Relaxed structures from a DFT study of Ge on B's site at the B core of the 30° Shockley partial in BAs (F-43m)

They can include metastable forms and reference structures, such as a clean host or a free molecule. Learned potentials proposed many of the starting structures, and made any amorphous part.

The defect in the perfect supercell (As288B287Ge, charge -1), relaxed in r2SCAN:
576
Lattice="17.5808 -16.5754 0 17.5808 16.5754 0 0 0 13.5337" pbc="T T T"
As 17.582 -14.503 -0.001
B 19.534 -13.815 0.001
As 13.673 -11.738 0
As 19.531 -11.743 0.002
B 21.484 -11.056 0.003
B 15.627 -11.049 0
As 9.767 -8.977 -0.001
As 15.625 -8.978 0.001
As 21.478 -8.984 0.005
B 11.72 -8.288 -0.001
B 17.578 -8.289 0.002
B 23.43 -8.295 0.007
As 11.72 -6.216 0
As 17.575 -6.217 0.002
As 23.397 -6.219 0.021
B 7.815 -5.526 -0.001
B 13.673 -5.527 0.001
B 19.526 -5.526 0.003
B 25.337 -5.523 0.037
As 7.815 -3.454 0
As 13.673 -3.455 0.001
As 19.529 -3.454 0.002
As 25.382 -3.447 0.002
As 31.262 -3.448 0.003
B 9.768 -2.765 0.001
B 15.627 -2.766 0.002
B 21.482 -2.762 0.002
B 27.325 -2.713 0.032
As 3.908 -0.692 -0.001
As 9.768 -0.694 0.001
As 15.628 -0.695 0.001
As 21.484 -0.69 0.001
As 27.334 -0.651 0.017
As 33.213 -0.687 -0.001
B 0.004 0 -0.001
B 5.861 -0.003 0.001
B 11.722 -0.004 0.002
B 17.581 -0.003 0.001
B 23.436 0.003 0
B 29.302 0.01 0.001
As 5.859 2.067 0.002
As 11.722 2.067 0.002
As 17.582 2.068 0
As 23.439 2.075 -0.001
As 29.301 2.081 0
B 7.814 2.756 0.003
B 13.677 2.754 0.002
B 19.534 2.761 -0.001
B 25.39 2.769 -0.001
B 31.256 2.767 -0.001
As 7.811 4.825 0.004
As 13.68 4.823 0.003
As 19.536 4.833 -0.001
B 9.767 5.515 0.004
B 15.632 5.519 0
As 9.764 7.586 0.009
As 15.636 7.59 0
B 11.738 8.228 0.028
B 13.733 11.05 0.023
As 11.841 10.27 0.2
B 16.605 -13.813 1.691
As 16.603 -11.742 1.692
As 22.463 -11.744 1.694
B 18.555 -11.052 1.693
B 12.697 -11.049 1.691
As 12.696 -8.978 1.692
As 18.553 -8.981 1.694
As 24.412 -8.984 1.697
B 8.791 -8.287 1.69
B 14.649 -8.288 1.692
B 20.504 -8.29 1.697
As 8.792 -6.216 1.69
As 14.648 -6.217 1.693
As 20.493 -6.217 1.701
As 26.363 -6.222 1.699
B 10.744 -5.526 1.691
B 16.6 -5.527 1.694
B 22.436 -5.524 1.708
B 28.318 -5.524 1.745
As 4.886 -3.454 1.691
As 10.745 -3.455 1.692
As 16.602 -3.456 1.693
As 22.454 -3.451 1.696
As 28.326 -3.447 1.696
B 6.839 -2.764 1.691
B 12.697 -2.766 1.693
B 18.554 -2.764 1.694
B 24.408 -2.759 1.696
B 30.281 -2.758 1.693
As 0.98 -0.691 1.691
As 6.839 -0.693 1.692
As 12.698 -0.694 1.693
As 18.556 -0.692 1.693
As 24.41 -0.684 1.694
As 30.279 -0.686 1.691
B 2.933 -0.001 1.691
B 8.792 -0.005 1.694
B 14.652 -0.006 1.693
B 20.508 0 1.692
B 26.358 0.024 1.704
B 32.233 0.001 1.69
As 2.931 2.07 1.692
As 8.791 2.066 1.695
As 14.653 2.065 1.694
As 20.51 2.072 1.691
As 26.364 2.087 1.696
As 32.232 2.073 1.69
B 4.884 2.759 1.694
B 10.745 2.755 1.695
B 16.605 2.758 1.692
B 22.462 2.764 1.691
B 28.322 2.768 1.692
As 10.746 4.824 1.697
As 16.607 4.83 1.692
As 22.464 4.836 1.69
As 28.324 4.839 1.691
B 6.836 5.52 1.695
B 12.706 5.496 1.704
B 18.56 5.523 1.691
B 24.417 5.528 1.69
As 12.714 7.558 1.715
As 18.562 7.595 1.69
As 24.418 7.599 1.69
B 8.785 8.281 1.698
B 14.661 8.279 1.695
B 20.515 8.287 1.69
As 14.691 10.355 1.712
As 20.517 10.359 1.69
B 16.633 11.05 1.699
B 22.469 11.05 1.69
As 16.612 13.122 1.691
B 18.564 13.813 1.69
As 17.581 -14.504 3.383
B 19.535 -13.814 3.384
As 13.673 -11.74 3.383
As 19.533 -11.743 3.385
B 15.626 -11.051 3.384
B 21.486 -11.052 3.386
As 9.766 -8.976 3.382
As 15.624 -8.979 3.384
As 21.483 -8.98 3.386
B 11.719 -8.287 3.383
B 17.577 -8.289 3.386
B 23.436 -8.29 3.388
As 11.719 -6.216 3.383
As 17.572 -6.217 3.387
As 23.431 -6.217 3.388
B 7.816 -5.525 3.382
B 13.672 -5.527 3.384
B 19.522 -5.526 3.39
B 25.387 -5.525 3.387
As 7.816 -3.454 3.383
As 13.673 -3.456 3.385
As 19.528 -3.454 3.386
As 25.391 -3.452 3.383
As 31.259 -3.453 3.383
B 3.91 -2.763 3.382
B 9.769 -2.765 3.384
B 15.626 -2.767 3.385
B 21.481 -2.761 3.386
B 27.344 -2.759 3.383
As 3.909 -0.692 3.383
As 9.768 -0.694 3.385
As 15.628 -0.696 3.384
As 21.483 -0.689 3.385
As 27.344 -0.683 3.383
As 33.21 -0.69 3.381
B 0.002 -0.001 3.382
B 5.863 -0.002 3.384
B 11.722 -0.005 3.386
B 17.58 -0.003 3.384
B 23.436 0.003 3.384
B 29.299 0.003 3.382
As 5.861 2.069 3.385
As 11.723 2.065 3.386
As 17.582 2.068 3.383
As 23.438 2.075 3.383
As 29.3 2.075 3.382
B 13.679 2.749 3.389
B 7.815 2.758 3.386
B 19.534 2.761 3.382
B 25.389 2.772 3.385
B 31.254 2.763 3.382
As 7.813 4.83 3.386
As 13.682 4.816 3.391
As 19.536 4.833 3.382
As 25.392 4.842 3.383
B 9.768 5.519 3.387
B 15.633 5.517 3.385
B 21.489 5.525 3.381
B 27.346 5.528 3.382
As 9.767 7.59 3.388
As 15.637 7.589 3.386
As 21.491 7.597 3.381
B 11.722 8.277 3.389
B 17.589 8.285 3.383
B 23.443 8.289 3.381
As 11.725 10.355 3.411
As 17.6 10.357 3.387
As 23.445 10.361 3.381
B 19.547 11.05 3.384
B 13.682 11.05 3.386
As 19.54 13.122 3.382
B 15.632 13.813 3.381
B 16.604 -13.814 5.074
As 16.603 -11.742 5.075
As 22.464 -11.743 5.077
B 18.556 -11.052 5.076
B 12.696 -11.05 5.074
As 12.696 -8.979 5.075
As 18.554 -8.98 5.077
As 24.415 -8.98 5.077
B 8.791 -8.286 5.074
B 14.648 -8.289 5.075
B 20.507 -8.289 5.077
As 8.792 -6.216 5.074
As 14.646 -6.217 5.076
As 20.504 -6.217 5.077
As 26.366 -6.218 5.077
B 10.744 -5.526 5.075
B 16.596 -5.527 5.077
B 22.456 -5.525 5.077
B 28.318 -5.522 5.074
As 4.888 -3.454 5.074
As 10.745 -3.456 5.076
As 16.601 -3.456 5.077
As 22.459 -3.452 5.076
As 28.323 -3.449 5.073
B 6.84 -2.764 5.075
B 12.697 -2.766 5.077
B 18.552 -2.763 5.077
B 24.412 -2.76 5.075
B 30.278 -2.76 5.072
As 0.98 -0.691 5.073
As 6.84 -0.693 5.076
As 12.699 -0.696 5.077
As 18.555 -0.692 5.076
As 24.413 -0.688 5.074
As 30.277 -0.689 5.072
B 2.933 -0.001 5.074
B 8.792 -0.003 5.076
B 14.653 -0.009 5.077
B 20.506 0.001 5.075
B 26.366 0.005 5.073
B 32.232 0 5.072
As 2.931 2.071 5.075
As 8.792 2.068 5.077
As 14.656 2.059 5.077
As 20.509 2.072 5.075
As 26.368 2.077 5.073
As 32.232 2.072 5.073
B 4.885 2.761 5.076
B 10.745 2.756 5.077
B 16.606 2.756 5.076
B 22.461 2.765 5.074
B 28.322 2.765 5.073
As 10.746 4.828 5.077
As 16.61 4.828 5.075
As 22.464 4.836 5.074
As 28.323 4.837 5.073
B 6.836 5.522 5.077
B 12.701 5.514 5.077
B 18.561 5.522 5.074
B 24.416 5.531 5.073
As 12.702 7.586 5.076
As 18.565 7.594 5.074
As 24.418 7.601 5.073
B 8.787 8.285 5.077
B 14.656 8.284 5.074
B 20.517 8.287 5.073
As 14.662 10.358 5.072
As 20.524 10.359 5.073
B 16.615 11.05 5.072
B 22.473 11.05 5.073
As 16.61 13.121 5.072
B 18.563 13.813 5.072
As 11.726 10.355 6.737
As 17.582 -14.504 6.765
B 19.535 -13.814 6.767
As 13.673 -11.74 6.765
As 19.533 -11.742 6.767
B 15.626 -11.051 6.766
B 21.486 -11.052 6.768
As 9.766 -8.976 6.765
As 15.624 -8.979 6.767
As 21.483 -8.98 6.768
B 11.719 -8.287 6.766
B 17.577 -8.289 6.768
B 23.437 -8.289 6.768
As 11.719 -6.216 6.767
As 17.572 -6.217 6.766
As 23.432 -6.216 6.766
B 7.816 -5.525 6.766
B 13.672 -5.527 6.768
B 19.523 -5.526 6.765
B 25.388 -5.525 6.766
As 7.815 -3.454 6.767
As 13.673 -3.456 6.769
As 19.529 -3.454 6.767
As 25.391 -3.452 6.767
As 31.26 -3.452 6.761
B 3.911 -2.763 6.765
B 9.768 -2.765 6.768
B 15.626 -2.766 6.769
B 21.482 -2.761 6.766
B 27.344 -2.757 6.763
As 3.91 -0.691 6.766
As 9.768 -0.694 6.768
As 15.628 -0.696 6.769
As 21.483 -0.689 6.765
As 27.345 -0.683 6.762
As 33.211 -0.69 6.764
B 0.002 0 6.764
B 5.862 -0.002 6.767
B 11.722 -0.005 6.768
B 17.58 -0.003 6.768
B 23.436 0.003 6.764
B 29.299 0.003 6.762
As 5.861 2.07 6.768
As 11.723 2.066 6.768
As 17.582 2.068 6.768
As 23.438 2.076 6.764
As 29.3 2.076 6.764
B 13.679 2.749 6.765
B 7.815 2.759 6.768
B 19.534 2.761 6.767
B 25.389 2.772 6.761
B 31.254 2.763 6.764
As 7.814 4.83 6.769
As 13.682 4.816 6.762
As 19.537 4.833 6.766
As 25.392 4.842 6.763
B 9.768 5.519 6.769
B 15.633 5.517 6.765
B 21.488 5.525 6.766
B 27.346 5.528 6.764
As 9.767 7.591 6.766
As 15.638 7.589 6.762
As 21.491 7.597 6.765
B 11.723 8.279 6.763
B 17.59 8.284 6.763
B 23.442 8.29 6.765
As 17.6 10.358 6.758
As 23.445 10.361 6.766
B 19.547 11.05 6.761
B 13.683 11.051 6.759
As 19.54 13.122 6.764
B 15.632 13.813 6.763
B 22.437 -5.523 8.446
B 28.32 -5.522 8.404
B 26.359 0.024 8.443
As 26.365 2.088 8.45
B 12.707 5.496 8.45
As 12.714 7.559 8.437
As 14.692 10.356 8.434
B 16.634 11.05 8.445
B 16.605 -13.813 8.457
As 16.603 -11.742 8.458
As 22.463 -11.744 8.46
B 18.556 -11.052 8.459
B 12.697 -11.049 8.457
As 12.696 -8.977 8.458
As 18.553 -8.98 8.459
As 24.413 -8.983 8.459
B 8.791 -8.287 8.457
B 14.649 -8.288 8.459
B 20.504 -8.29 8.458
As 8.792 -6.216 8.458
As 14.648 -6.217 8.459
As 20.493 -6.217 8.454
As 26.365 -6.221 8.454
B 10.744 -5.526 8.459
B 16.6 -5.527 8.46
As 4.887 -3.454 8.457
As 10.745 -3.455 8.46
As 16.602 -3.456 8.46
As 22.455 -3.451 8.456
As 28.326 -3.446 8.451
B 6.839 -2.764 8.458
B 12.697 -2.766 8.46
B 18.554 -2.764 8.459
B 24.41 -2.758 8.454
B 30.282 -2.757 8.451
As 0.981 -0.691 8.456
As 6.839 -0.693 8.459
As 12.698 -0.694 8.46
As 18.556 -0.692 8.459
As 24.411 -0.684 8.455
As 30.28 -0.685 8.453
B 2.934 -0.001 8.457
B 8.792 -0.005 8.46
B 14.652 -0.006 8.46
B 20.508 0 8.458
B 32.234 0.001 8.455
As 2.932 2.07 8.458
As 8.792 2.066 8.46
As 14.653 2.065 8.46
As 20.51 2.072 8.458
As 32.232 2.074 8.456
B 4.884 2.76 8.459
B 10.745 2.755 8.46
B 16.606 2.758 8.459
B 22.462 2.764 8.457
B 28.323 2.769 8.454
As 10.746 4.825 8.458
As 16.607 4.83 8.458
As 22.464 4.836 8.457
As 28.324 4.839 8.456
B 6.836 5.521 8.46
B 18.56 5.523 8.458
B 24.417 5.528 8.456
As 18.562 7.595 8.456
As 24.418 7.599 8.457
B 8.786 8.282 8.456
B 14.662 8.279 8.454
B 20.515 8.287 8.457
As 20.517 10.359 8.456
B 22.469 11.05 8.457
As 16.613 13.123 8.452
B 18.564 13.813 8.455
As 11.845 10.274 9.947
As 17.582 -14.503 10.149
B 19.535 -13.815 10.15
As 13.674 -11.737 10.148
B 15.627 -11.049 10.15
As 9.767 -8.977 10.149
B 11.72 -8.287 10.15
B 23.431 -8.294 10.149
As 23.398 -6.219 10.133
B 7.815 -5.525 10.149
B 25.339 -5.522 10.117
As 25.384 -3.446 10.148
As 31.263 -3.448 10.141
B 3.909 -2.764 10.149
B 21.482 -2.761 10.15
B 27.325 -2.712 10.113
As 3.908 -0.692 10.15
As 21.484 -0.69 10.15
As 33.214 -0.686 10.146
As 27.334 -0.65 10.129
B 0.004 0 10.147
B 23.436 0.003 10.148
B 29.303 0.011 10.143
As 23.439 2.075 10.148
As 29.302 2.082 10.146
B 19.534 2.761 10.15
B 25.39 2.769 10.147
B 31.256 2.767 10.147
As 19.536 4.833 10.149
As 25.393 4.84 10.148
B 21.488 5.525 10.149
B 27.346 5.527 10.148
As 9.764 7.587 10.146
As 15.636 7.59 10.148
As 21.49 7.597 10.148
B 11.739 8.23 10.124
B 17.587 8.285 10.148
B 23.442 8.289 10.149
As 17.592 10.357 10.146
As 23.444 10.36 10.149
B 19.542 11.05 10.148
B 13.735 11.052 10.122
As 19.538 13.122 10.148
B 15.636 13.815 10.145
As 19.532 -11.744 10.151
B 21.484 -11.056 10.151
As 15.625 -8.978 10.151
As 21.478 -8.983 10.15
B 17.578 -8.289 10.151
As 11.72 -6.216 10.151
As 17.575 -6.217 10.152
B 13.672 -5.527 10.151
B 19.526 -5.526 10.151
As 7.815 -3.454 10.15
As 13.673 -3.456 10.152
As 19.53 -3.454 10.151
B 9.768 -2.765 10.151
B 15.627 -2.766 10.152
As 9.768 -0.694 10.152
As 15.628 -0.695 10.152
B 5.862 -0.003 10.15
B 11.721 -0.004 10.152
B 17.58 -0.003 10.151
As 5.86 2.068 10.151
As 11.722 2.067 10.152
As 17.582 2.069 10.151
B 7.814 2.756 10.152
B 13.677 2.755 10.152
As 7.811 4.826 10.152
As 13.68 4.824 10.15
B 9.768 5.517 10.152
B 15.632 5.519 10.15
B 16.61 -13.807 11.841
As 22.454 -11.756 11.844
As 16.606 -11.737 11.842
B 12.697 -11.049 11.841
B 18.558 -11.05 11.843
As 12.696 -8.978 11.841
As 18.555 -8.979 11.844
As 24.388 -9.014 11.845
B 8.791 -8.287 11.841
B 14.649 -8.289 11.842
B 20.507 -8.289 11.844
As 26.127 -6.301 11.845
As 8.791 -6.216 11.841
As 14.648 -6.217 11.843
As 20.499 -6.216 11.844
B 10.744 -5.526 11.842
B 16.6 -5.527 11.843
B 22.449 -5.523 11.844
Ge 28.321 -5.525 11.84
As 4.886 -3.454 11.841
As 10.745 -3.455 11.843
As 16.602 -3.455 11.844
As 22.455 -3.451 11.843
As 28.322 -3.198 11.839
B 6.839 -2.764 11.842
B 12.697 -2.766 11.843
B 18.555 -2.764 11.843
B 24.408 -2.757 11.842
B 30.318 -2.714 11.838
As 0.978 -0.693 11.84
As 6.838 -0.693 11.843
As 12.698 -0.694 11.844
As 18.556 -0.692 11.843
As 24.411 -0.684 11.841
As 30.3 -0.651 11.839
B 2.93 -0.004 11.841
B 8.792 -0.003 11.843
B 14.652 -0.006 11.844
B 20.508 0 11.842
B 26.363 0.012 11.84
B 32.251 0.021 11.838
As 2.928 2.066 11.842
As 8.792 2.068 11.844
As 14.653 2.065 11.844
As 20.51 2.072 11.842
As 26.366 2.083 11.84
As 32.24 2.085 11.84
B 4.88 2.753 11.843
B 10.745 2.756 11.844
B 16.606 2.758 11.843
B 22.462 2.764 11.841
B 28.323 2.766 11.84
As 10.745 4.829 11.845
As 16.607 4.83 11.842
As 22.464 4.836 11.84
As 28.324 4.838 11.84
B 6.823 5.498 11.845
B 12.702 5.514 11.844
B 18.56 5.523 11.841
B 24.417 5.528 11.84
As 12.707 7.585 11.843
As 18.562 7.595 11.84
As 24.418 7.599 11.84
B 8.756 8.232 11.845
B 14.66 8.28 11.841
B 20.515 8.287 11.84
As 14.664 10.353 11.839
As 20.517 10.359 11.839
B 16.615 11.048 11.839
B 22.469 11.05 11.84
As 16.608 13.121 11.839
B 18.562 13.811 11.839
B 3.909 -2.764 13.532
As 25.393 4.839 13.532
B 21.488 5.525 13.532
B 27.346 5.527 13.532
As 21.49 7.597 13.532
B 17.587 8.285 13.532
B 23.442 8.289 13.532
As 17.592 10.357 13.532
As 23.444 10.36 13.532
B 19.541 11.05 13.531
As 19.538 13.121 13.532
B 15.633 13.814 13.532
